Within DFT (r2SCAN), orthorhombic calcium zirconate (Pnma) is found to have a shear modulus of 94 GPa and a Young's modulus of 236 GPa. Experimentally, it has a Young's modulus of 180 GPa (ceramic).
Al2AsP (P-4m2) was studied in hybrid DFT (HSE06), where its computed least direct gap equals 2.12 eV.
TiTa4 (C2/m) was studied in DFT (r2SCAN), where its density equals 14.35 g/cm³, its energy above competing phases equals 45 meV/atom, its cohesive energy equals 7.26 eV/atom and its states at Fermi level equals 1.47 per eV per atom.
Within DD-r2SCANH with spin-orbit coupling, chalcopyrite lithium gallium telluride is found to have an excess of the least direct gap over the band gap by DD-r2SCANH of 0.13 eV.
Ti4C3Bi (R-3m) was studied in DFT (r2SCAN), where its volume equals 13 Å³ per atom.
Hf2TiO6 (P4_2/mnm) was studied in DFT (r2SCAN), where its volume equals 12 Å³ per atom.
Within a learned potential, quasi-harmonic to first order, on a structure that the potential relaxed and DFT didn't, boron oxide-I is found to have a mean linear thermal expansion at 300 K by a learned potential of 12.7 10⁻⁶/K, a mean Grüneisen parameter at 300 K by a learned potential of 0.78, a thermal pressure coefficient at 300 K by a learned potential of 1.78 MPa/K, a thermal expansion along a at 300 K by a learned potential of 3.6 10⁻⁶/K, a thermal expansion along b at 300 K by a learned potential of 3.6 10⁻⁶/K and a thermal expansion along c at 300 K by a learned potential of 30.8 10⁻⁶/K. Experiment gives B2O3 (amorphous) a linear thermal expansion coefficient of 15 10⁻⁶/K (glass), a Grüneisen parameter of 0.35 (293 K) and a linear thermal expansion coefficient of 14.4 10⁻⁶/K.
Within r2SCAN+DMFT at 600 K with U = 3 eV and a fixed double counting, Ca2Pd2Ge (Fdd2) (u: 3.0, double counting: fixed, bands: r2scan, kelvin: 600) is found to have a magnetic ions' share of the states at the poorer edge of the gap by DMFT, taken as 0 if there is no gap or a wide band sets it of 0.00 %.
Within r2SCAN+rVV10, MgBe2Te3 (Cc) is found to have a shear modulus of 27 GPa and a Young's modulus of 69 GPa.
Within DFT (r2SCAN), CaPbTi2O6 (Pmn2_1) is found to have a computed band gap of 2.1 eV.
Within DFT (r2SCAN), ZnRuO4 (P2/c) is found to have a bulk modulus of 162 GPa.
V4Si4O13 (P-1) was studied in r2SCAN+U+rVV10, where its volume equals 11 Å³ per atom.